First-principles data

We ran HSE06 on r2SCAN geometries on a Zn atom (bonded to 4 O at 1.92 to 2.13 Å) in non-crystalline Ga-Zn oxide of metal composition Ga:Zn = 1:2 (melt-quench model no. 1, without defects) (remark: such values missed their lab check; a learned potential made the glass) and found that its QCC C_Q for Zn-67 is 23.6 MHz.